* Sb2 Se3 (space group Pnma, No. 62), freestanding sheet, 1-layer slab: PBE+D3 EA 4.6 eV; vs experiment: Sb2 Se3 (Pnma): electron affinity 4.15 eV
* O2 Ti1, thin film exposing the (110) face, approx. thickness 10 Å, Se instead of the outermost O: GGA-PBEsol mean NN distance 1.980 angstrom, vertical distance between the top and bottom atoms 10.70 angstrom, nearest-neighbour separation between a substitutional atom and the host film 2.526 angstrom